## tetragonal HfZrCo2Ni2In2 (P-4m2)
PBEsol+DMFT results
computed electronic band gap: 0.00 eV

## rhombohedral BiAs3 (R-3m), (0001) surface, slab thickness = 7.3 Å
HSE06 results
remark: doubtful: it includes the strain energy of another functional's geometry
surface formation energy: 0.12 J/m²

## cubic Ti4Ni7Ge6 (Im-3m), cobalt substitutional on nickel (6-fold site), 1 out of 14
PBEsol results
substitution energy E_sub: -0.23 eV

## cubic NaRhF6 (Fm-3m), oxygen substitutional on fluorine, dopant: O, 16.7%
r2SCAN results
unit-cell parameter a: 8.295 Å
mean dopant–nearest-neighbour distance: 1.758 Å
relative change in volume per atom: 1.671 %

## cubic V6AuSi (Pm-3), neutral vanadium antisite on the silicon site, cell size N_atoms = 32
PBEsol+DMFT results
maximum long-time d-shell magnetic moment in the paramagnetic phase: 0.388 μB
largest unscreened (instantaneous) d-shell local moment: 1.926 μB

## monoclinic In3Ga2AlN6 (P2), neutral nitrogen vacancy (next to 2 Ga and 2 In), cell size N_atoms = 24
optPBE-vdW results
remark: doubtful
total spin magnetic moment of the cell: 0.333 μB
maximum site-projected spin moment: 0.030 μB

## tetragonal AlGaGe4Sb2 (I-4)
PBEsol results
Voigt–Reuss–Hill shear modulus: 33.04 GPa
Hill-averaged Young's modulus: 82.83 GPa
Γ-point frequency of the computational cell's topmost phonon branch: 352.2 cm^-1
energy relative to the composition-weighted average of GaGe2Sb and AlGe2Sb in their I-42d forms: 1.004 meV per atom
ν_VRH: 0.254
empirically estimated Vickers hardness: 4.989 GPa

## cubic Ta3Mo5 (Im-3m), tungsten substitutional on molybdenum (next to 8 Mo), 1 out of 20
r2SCAN results
near-Fermi-level density of states (DOS, window half-width ≈ 0.4 eV): 0.560 states/eV per atom